At the r²SCAN level, Al0.67Sc0.33N (wurtzite), Ga content 8.33% of cation sites ((0001) film, +2% epitaxial strain, one Al28Sc16Ga4N48 SQS supercell) (remark: not checked against measurements) shows a longitudinal sound speed along c at open circuit of 8.25 km/s.
According to PBEsol (partly with r²SCAN force constants) + T-matrix and Boltzmann transport, H on O's site in rutile SnO2 in P42/mnm (charge +1, no free-carrier scattering, 1e20 defects/cm³, 300 K, relaxation-time approximation) (remark: the same calculation in r2SCAN missed its lab check on dopants that give free carriers; the defect's scattering is probably a little low; rough, as a distortion around the defect is nearly unstable) has a phonon frequency (below which 50% of the heat is carried) of 3.2 THz and a phonon mean free path (below which 50% of the heat is carried) of 34 nm.
According to r²SCAN+rVV10, the reaction H2S(g) → SH* + H* (dissociative adsorption) at the two atoms of one dimer (bare Si and bare Si) on otherwise H-covered Si(001)-2×1 (2.36 nm² cell) has a S-Si distance at the transition state (a bond that the reaction forms) of 2.38 Å, a H-Si distance at the transition state (a bond that the reaction forms) of 2.33 Å, a S-H distance at the transition state (a bond that the reaction breaks) of 1.44 Å and a lower bound on the transition state's imaginary frequency of 169 cm-1.
At the HSE06 ΔSCF on r²SCAN+rVV10 geometries level, an F atom (in C4F6; bonded to C; F-C 1.37 Å; one of 3 alike) of reacted hexafluorobutadiene (inserted into a surface Ge-Si bond) on Si0.5Ge0.5(100)-(2×1):H with one H per dimer atom (coverage 0.82 × 10¹⁴ cm⁻²) (remark: its lab check passed, but had no case like this; one random arrangement of the alloy; other products may be lower) shows a core-level F 1s binding energy (from the vacuum level of the adsorbate-free surface, calibrated to one measured line) of 691.33 eV.
According to ωB97M-V/SMD//B3LYP-D4, the aqueous reaction H3PO4 + GeF(OH)3 → HF + P(O)(OH)2(OGe(OH)3) (undissociated molecules at 1 mol/L in pure water, no explicit solvent) (remark: checked against only a few measurements; the continuum hydrates HF too weakly) has a Gibbs energy of reaction at 25 °C of 28.1 kJ/mol and an electronic energy of reaction of 14.7 kJ/mol.
At the HSE06 level, an O–Ga defect pair (ON–GaAl) in wurtzite AlN in P63mc (ground-state structure at each charge state q) (remark: not checked against measurements) shows a lowest principal value of the elastic dipole (positive if it expands the crystal) (charge -1, Fermi level at the valence band top) of 2.9 eV, a middle principal value of the elastic dipole (positive if it expands the crystal) (charge -1, Fermi level at the valence band top) of 8.8 eV and a highest principal value of the elastic dipole (positive if it expands the crystal) (charge -1, Fermi level at the valence band top) of 15.3 eV.
According to optB88-vdW//rev-vdW-DF2, the reaction cyclo[C(CHC)CHCHCHCH]* → CHCHCHC(CH)CHC* on Ru(0001) precovered with 2.0 CN per nm² (surface cell area 1.02 nm²) (remark: not checked against measurements) has a reaction energy (each species adsorbed separately) of 0.61 eV.
According to optB88-vdW//rev-vdW-DF2, the reaction Al(CH3)3Br* → Al(CH3)3* + Br* on Al-terminated Al3Ti(110) (remark: the same calculation in rev-vdW-DF2 missed its lab check; only an estimate, as no saddle converged) has an activation barrier from the adsorbed reactant of 0.22 eV.
According to r²SCAN + T-matrix and Boltzmann transport, Mg substituting for B (MgB) in c-BP (charge state -1, free-carrier scattering neglected, defect concentration 1 × 10²⁰ cm⁻³) (remark: this method missed its lab check on dopants that give free carriers) has a reduction of the lattice thermal conductivity at 300 K of 65 % and an added thermal resistivity at 300 K of 3.9 m K/kW.
At the r²SCAN level, an O atom (bonded to 2 In and 1 Ga; 1.64 Å from the defect) at interstitial H (charge -1; as a hydroxyl; nearest metals Ga at 2.5 Å, Ga at 2.6 Å, Zn at 2.6 Å, In at 2.7 Å and Ga at 2.8 Å) in amorphous InGaZnO4 quenched at 270 K/ps (remark: not checked against measurements; a learned potential made the glass; it may ionize in a larger cell; metals trap two of the electrons, and in HSE06 such forms are almost never as stable as charge +1; includes a lasting rearrangement of the glass; without the cell's charged background, about 0.2 eV higher per unit of positive charge; with the core hole its sign may differ) shows an initial-state O 1s binding-energy shift (relative to its element's mean in the defect-free film) of 0.23 eV and an initial-state O 1s binding-energy shift (relative to the same atom without the defect) of 0.30 eV.
At the CCSD(T)//PBE0-D3(BJ) level, the gas-phase reaction Se(iPr)2 → SeH(iPr) + propene (remark: not checked against measurements) shows a reaction enthalpy at 298 K of 88.8 kJ/mol.
At the PBE0-D3(BJ)//ωB97X-D3(BJ) level, the gas-phase dissociative electron attachment e⁻ + MoOCl(NMe2) → MoCl(NMe2) + O⁻ (remark: not checked against measurements; a ground state's spin is unsure) shows a thermochemical threshold energy at 0 K of 4.94 eV.
At the PBEsol + Boltzmann transport with a constant mean free path level, tetragonal CaAu4Cd2 in I4/mmm (r2SCAN-relaxed structure) (remark: not checked against measurements) shows a transverse orbital magnetoresistance Δρ/ρ (averaged over three axes, with field times mean free path at 100 T nm) of 3.8 %, a transverse orbital magnetoresistance Δρ/ρ (averaged over three axes, with field times mean free path at 1000 T nm) of 66 %, a longitudinal orbital magnetoresistance Δρ/ρ (averaged over three axes, with field times mean free path at 100 T nm) of 2.4 % and a longitudinal orbital magnetoresistance Δρ/ρ (averaged over three axes, with field times mean free path at 1000 T nm) of 27 %.
At the r²SCAN+rVV10//rev-vdW-DF2 level, the dissociation of adsorbed AlH2(N(CH3)3) into adsorbed AlH2 and adsorbed N(CH3)3 on Cu(111) (remark: the same calculation in rev-vdW-DF2 missed its lab check) shows an activation barrier from the adsorbed reactant of 0.84 eV.
At the scalar-relativistic r²SCAN level, an isolated system of one neutral sodium atom and one neutral gallium atom (ΔE = E_pair − ΣE_atom, lowest electronic state identified) (remark: not checked against measurements) shows an interaction energy (0.15 Å apart) of 11353.6 eV, an interaction energy (0.2 Å apart) of 6527.8 eV, an interaction energy (0.25 Å apart) of 4170.1 eV, an interaction energy (0.3 Å apart) of 2732.9 eV, an interaction energy (0.35 Å apart) of 1847.4 eV and an interaction energy (0.4 Å apart) of 1290.0 eV.
At the r²SCAN+rVV10 level, single gallium adatom on suspended monolayer InSe without defects (as adsorbed) shows a Bader charge of Ga of 0.61 e and a shortest Ga-Se distance of 2.88 Å.
At the r²SCAN+rVV10 level, tetragonal (P42/nmc) HfO2 with Sn on 6.25% of the cation sites (clamped to the polar phase's (001) plane at -2% biaxial strain, in its own lowest orientation, one quasi-random Hf30Sn2O64 cell) (remark: the tetragonal cell is distorted, and is tetragonal only on average) shows an effective coordination number of Sn of 5.8, a mean bond length of Sn of 2.047 Å, an effective coordination number of Hf of 6.4, a mean bond length of Hf of 2.115 Å, an effective coordination number of O of 3.2 and a mean bond length of O of 2.112 Å.
At the r²SCAN level, an O atom (bonded to 1 In, 1 Ga and 1 Zn; 2.62 Å from the defect) at an O vacancy holding one H (charge -1; as H on metal; the missing O was bonded to 2 In, 1 Ga and 1 Zn; nearest metals Ga at 2.0 Å, In at 2.2 Å, In at 2.2 Å, Zn at 2.3 Å and In at 3.4 Å) in amorphous In-Ga-Zn oxide (In:Ga:Zn = 5:1:3) (remark: not checked against measurements; a learned potential made the glass; it may ionize in a larger cell; metals trap two of the electrons, and in HSE06 such forms are almost never as stable as charge +1; without the cell's charged background, about 0.2 eV higher per unit of positive charge; with the core hole its sign may differ) shows an initial-state O 1s binding-energy shift (relative to its element's mean in the defect-free film) of -0.20 eV and an initial-state O 1s binding-energy shift (relative to the same atom without the defect) of -0.21 eV.
According to r²SCAN+rVV10, a freestanding ZrO2 membrane with (011) faces and 10 cation layers, derived from the polar oIII polymorph (Pca2_1) (polar c axis, bare surfaces, positive and negative faces defined by the polarization before relaxation) (remark: not checked against measurements; the film left that phase as it relaxed, and what it became depends on the search; the k-mesh can miss a band edge) has an ionisation energy (polarization's positive face) of 6.18 eV, an ionisation energy (polarization's negative face) of 6.18 eV, an electron affinity (polarization's positive face) of 2.04 eV, an electron affinity (polarization's negative face) of 2.04 eV and a calculated band gap (counting any surface states) of 4.14 eV.
According to r²SCAN, vacancy-assisted Hf migration in cubic Ir in Fm-3m (substituting for Ir, as a complex with a vacant Ir site) (remark: not checked against measurements) has a migration barrier (in all three dimensions) of 2.54 eV, a top of the highest hop in which the guest moves (above the lowest guest-vacancy pair) of 1.69 eV and a solute-vacancy binding energy (positive if they attract) of 0.03 eV.
At the rev-vdW-DF2 level, H loss from adsorbed SiH3N(C(CH3)(NCH(CH3)2))(CH(CH3)2) to give SiH2N(C(CH3)(NCH(CH3)2))(CH(CH3)2)* and H* on the Si termination of NiSi2(111) (remark: not checked against measurements) shows a reaction energy (each species adsorbed separately) of -1.10 eV.
At the r²SCAN-D4//PBE0-D3(BJ) level, the gas-phase reaction Sn(acac)2 → Sn(acac) + acac (acac: acetylacetonato) (remark: not checked against measurements) shows a bond dissociation enthalpy at 298 K of 344.5 kJ/mol.
According to PBE0-D3(BJ)//ωB97X-D3(BJ), the gas-phase dissociative ionization e⁻ + GaMe2(NHtBu) → GaMe2⁺ + NHtBu + 2 e⁻ (remark: not checked against measurements) has a thermochemical threshold energy at 0 K of 9.46 eV.
According to transition-state theory on r²SCAN+rVV10, dichlorobis(cyclopentadienyl)hafnium adsorbed on a full inhibitor layer of acetylacetone (enol) (bound by Hacac → C5H7O2* + ½ H2; 2.7 per nm²) on W (110), bare (1.48 nm² supercell) (remark: not checked against measurements; with estimated vibrations) has a log10 of the rate constant of molecular desorption in s⁻¹ (150 °C) of 12.6.